First-principles data

With HSE, we obtain for tetragonal (P42/nmc) ZrO2 with Al on 12.5% of the cation sites and compensating vacancies on 3.12% of the O sites, with the dopants filling adjacent cation planes in turn, normal to the polar phase's c axis (stress-free, Zr28Al4O62 cell) (remark: not checked against measurements; the tetragonal cell is distorted, and is tetragonal only on average) a theoretical band gap (counting any defect levels) of 5.7 eV.
With r2SCAN ΔSCF on r2SCAN+rVV10 geometries, we obtain for a Si atom (in C3H9Si; bonded to 3 C, and to O of the surface) of reacted SiMe3Cl (split into C3H9Si (on O) and Cl (on In)) on hydroxylated cubic bixbyite In$_{2}$O$_{3}$(111) (3.4 bridging OH/nm²) (adsorbed at an areal density of 0.56/nm²) (remark: not checked against measurements; other products may be lower) a core-level Si 2p3/2 binding-energy shift (relative to Si bonded to 3 C and Cl in gaseous SiMe3Cl) of -2.65 eV, an initial-state part of the Si 2p3/2 shift (relative to Si bonded to 3 C and Cl in gaseous SiMe3Cl) of -1.69 eV and a final-state (screening) part of the Si 2p3/2 shift (relative to Si bonded to 3 C and Cl in gaseous SiMe3Cl) of -0.96 eV.
Calculations on a pair made of an interstitial H atom and La substituting for Hf (H$_\text{i}$–La$_\text{Hf}$) in HfO$_{2}$ (space group No. 29) (charge -1, spin 1/2, about C1 symmetry, nucleus: O with 1 H at 1.61 Å, 2 Hf at 2.03 to 2.09 Å and 1 La at 2.26 Å, 1.61 Å from the atom with the most spin) with r2SCAN on HSE06 geometries (remark: this charge is never the stable one; the electron may be partly the host's own; in a test radical the isotropic part was over 25% off the all-electron value) yield an isotropic ¹⁷O hyperfine coupling a of -107 MHz and an axial ¹⁷O hyperfine coupling b (A∥ = a + 2b) of -41.5 MHz.
Calculations on random substitution of silicon by fluorine in NiSi (space group No. 62) (6% of Si sites, equivalent to 3.1 per 100 total lattice sites, no thermal vibrations, isotropic average) with PBEsol + Kubo-Greenwood (remark: a cell changed shape, which a film might not allow) yield a residual resistivity of 83.3 μΩ cm and a residual resistivity per defect concentration of 27 μΩ cm per % of sites.